formula & system & theory & remark & ⟨d⟩ of the stretching bonds [Å] \\
\hline
α-cristobalite SiO2(101) with 4.9 single silanols per nm² & band of the C-H stretch of CH bonded to two O (one mode per cell) at the reacting site after the step O-Ru(C5H5)* + HCOOH → O-Ru(O2CH)* + CpH (earlier: RuCp2 binds at O-H and loses Cp as CpH), 1.6 nm² cell & DFT (PBEsol) & the product may have lower forms & 1.104 \\
a-Si$_{3}$N$_{4}$ with 4.3 NH$_{2}$ sites/nm² and 4.3 NH sites/nm² & band of the C-H stretch of CH3 bonded to N (the highest in wavenumber of 3 such; 2 modes per cell) at the reacting site after the step N-H* + Hf(NMe2)4 → N-Hf(NMe2)3* + HNMe2, 1.2 nm² per periodic cell & DFT (PBEsol) & one small patch, and a learned potential made the glass; the product may have lower forms & 1.104 \\